DFT results

the gas-phase reaction [SbF3]2 → 2 SbF3 was studied in r²SCAN-D4//PBE0-D3(BJ) (remark: not checked against measurements; the dimer is a loose pair), where its enthalpy change of dissociation at 298 K equals 44.4 kJ/mol. the gas-phase reaction [W(NMe2)5]2 → 2 W(NMe2)5 was studied in ωB97M(2)//PBE0-D3(BJ) (remark: not checked against measurements; a ground state's spin is unsure; the dimer is a loose pair), where its enthalpy change of dissociation at 298 K equals 30.9 kJ/mol. the gas-phase reaction [Al(NHMe)3]2 → 2 Al(NHMe)3 was studied in ωB97M-V//PBE0-D3(BJ) (remark: not checked against measurements), where its enthalpy change of dissociation at 298 K equals 221.8 kJ/mol, its reaction Gibbs free energy at 298 K and 1 bar equals 161 kJ/mol, its reaction Gibbs free energy at 500 K and 1 bar equals 118 kJ/mol and its reaction Gibbs free energy at 700 K and 1 bar equals 76 kJ/mol. Within CCSD(T)//PBE0-D3(BJ), the gas-phase reaction [ZnH2]2 → 2 ZnH2 (remark: not checked against measurements) is found to have an enthalpy change of dissociation at 298 K of 57.4 kJ/mol. the gas-phase reaction W2Br10 → 2 WBr5 was studied in RPBE//PBE0-D3(BJ) (remark: not checked against measurements; spin-orbit coupling is treated only roughly; a ground state's spin is unsure), where its ΔH$_d$ at 298 K (dissociation) equals -27.4 kJ/mol. Within CCSD(T)//PBE0-D3(BJ), the gas-phase reaction [Mg(OEt)2]2 → 2 Mg(OEt)2 (remark: not checked against measurements) is found to have an enthalpy change of dissociation at 298 K of 288.1 kJ/mol. the gas-phase reaction [Zn(iBu)2]2 → 2 Zn(iBu)2 was studied in ωB97M-V//PBE0-D3(BJ) (remark: not checked against measurements; the dimer is a loose pair), where its enthalpy change of dissociation at 298 K equals 21.2 kJ/mol, its reaction Gibbs free energy at 298 K and 1 bar equals -31 kJ/mol, its reaction Gibbs free energy at 500 K and 1 bar equals -70 kJ/mol and its reaction Gibbs free energy at 700 K and 1 bar equals -109 kJ/mol. the gas-phase reaction Zr2F8 → 2 ZrF4 was studied in RPBE//PBE0-D3(BJ) (remark: not checked against measurements), where its ΔH$_d$ at 298 K (dissociation) equals 33.1 kJ/mol. Within ωB97M-V//PBE0-D3(BJ), the gas-phase reaction [BeEt2]2 → 2 BeEt2 (remark: not checked against measurements) is found to have an enthalpy change of dissociation at 298 K of 95.1 kJ/mol, a reaction Gibbs free energy at 298 K and 1 bar of 35 kJ/mol, a reaction Gibbs free energy at 500 K and 1 bar of -7 kJ/mol and a reaction Gibbs free energy at 700 K and 1 bar of -47 kJ/mol. Within CCSD(T)//PBE0-D3(BJ), the gas-phase reaction [Li(NMe2)]2 → 2 Li(NMe2) (remark: not checked against measurements) is found to have an enthalpy change of dissociation at 298 K of 232.9 kJ/mol. Within ωB97M-V//PBE0-D3(BJ), the gas-phase reaction [Cu(NEt2)]2 → 2 Cu(NEt2) (remark: not checked against measurements; unsure, as CCSD(T) disagrees) is found to have an enthalpy change of dissociation at 298 K of 246.0 kJ/mol, a reaction Gibbs free energy at 298 K and 1 bar of 188 kJ/mol, a reaction Gibbs free energy at 500 K and 1 bar of 148 kJ/mol and a reaction Gibbs free energy at 700 K and 1 bar of 108 kJ/mol. Within PBE0-D3(BJ), the gas-phase reaction Mo2F10 → 2 MoF5 (remark: not checked against measurements; a ground state's spin is unsure) is found to have a ΔH$_d$ at 298 K (dissociation) of 100.1 kJ/mol and a ΔS$_{rxn}$ (298 K, 1 bar) of 208 J/(mol K).